DFT results

Rb3InNp2S6 (space group C2/m)
functional: r2SCAN+rVV10
me*: 0.34 m_0

MnGaF5 (space group Immm)
functional: r2SCAN+U
effective hole mass along the crystallographic c axis: 2.7 m_0
mh* (∥ b): 6.6 m_0
m*h,a: 17 m_0

AgPdS4 (space group P2/c)
functional: DFT-r2SCAN
free-carrier plasma energy without interband screening: 2.41 eV
smallest principal value of unscreened ħω_p: 1.71 eV
position of the lowest plasmon resonance: 1.04 eV
photon-energy span of the clear window above the plasmon: 0.00 eV
solar absorptivity of the opaque material: 65 %
luminous transmittance of a 10 nm thick film: 45 %

SrCuCrS3 (space group P21/m)
functional: DFT-r2SCAN
electron effective mass along [010]: 1.0 m_0
electron effective mass along c: 13 m_0
electron effective mass m* parallel to the reciprocal axis a*: 19 m_0

SrSn(PO4)2 (space group C2/c)
functional: DFT-r2SCAN
2p orbital population per O atom (occupied states): 5.1
occupied O 2p band centre relative to the VBM: -2.63 eV

C14H12N2O2 (space group P21/c)
functional: r2SCAN+rVV10
energy offset between the first and second valence bands: 0.00 eV

IrS2 (space group P-1)
functional: r2SCAN+rVV10
minimum Ir–S interatomic distance: 2.32 angstrom

C20H28Cl2CoN8O12 (space group P-1)
functional: r2SCAN+rVV10
net spin moment: 0.04 μB per atom

MgZnTe2 (space group Pmn21)
functional: r2SCAN+rVV10 shifted to the HSE06 gap
refractive index for 589 nm light polarised parallel to the a-axis: 2.68
nb(589 nm): 2.66
refractive index n in the crystallographic c direction at λ = 589 nm: 2.70

MgFeVO4 (space group P41)
functional: r2SCAN+U shifted to the HSE06 gap
long-wavelength refractive index: 2.17
high-frequency relative permittivity: 4.71
refractive index at a wavelength of 589 nm: 2.65
long-wavelength birefringence: 0.036
double refraction for 589 nm light: 0.091
photon energy hν at the 1 per micron onset of direct absorption: 2.06 eV

SrCa2Ag2Ge2 (space group R-3m)
functional: DFT-r2SCAN
Im ε_inter at ħω = 0.5 eV: 1.2
Im ε_inter at ħω = 0.75 eV: 1.0
Im ε_inter at ħω = 1 eV: 5.4
Im ε_inter at ħω = 1.25 eV: 10
Im ε_inter at ħω = 1.5 eV: 7.9
Im ε_inter at ħω = 2 eV: 16

K2Ag2NiCl6 (space group C2/m)
functional: r2SCAN+U+rVV10
conduction-band density-of-states effective mass: 6.1 m_0
effective density of states for electrons at room temperature: 3.7e+20 per cm³
ΔE to next CB (same spin): 0.02 eV
E_CBM(opposite spin) − E_CBM: 0.82 eV
valence-band hole effective mass: 3.5 m_0
m*_DOS,h: 6.0 m_0